Q: What does r²SCAN on HSE06 geometries give for substitutional S in diamond (carbon) (charge +1, spin 1/2, about C3v symmetry, nucleus: C with 4 C at 1.53 to 1.54 Å, 3.82 Å from the atom with the most spin, mean of 3 alike) (remark: in a test radical the isotropic part was over 25% off the all-electron value)?
A: The ¹³C Fermi contact term a is 17.9 MHz and the ¹³C anisotropic hyperfine parameter b (A∥ = a + 2b) is 1.37 MHz.

Q: What does r²SCAN on HSE06 geometries give for a defect pair of Ga substituting for Si and O substituting for C in 4H-carborundum [P63mc] (4H polytype, charge 0, spin 1/2, on the hexagonal site of Si and the quasi-cubic site of C, about C1 symmetry, nucleus: C with 4 Si at 1.88 to 1.89 Å, 4.58 Å from the atom with the most spin) (remark: in a test radical the isotropic part was over 25% off the all-electron value)?
A: The ¹³C Fermi contact term a is 31.3 MHz and the ¹³C anisotropic hyperfine parameter b (A∥ = a + 2b) is 1.28 MHz.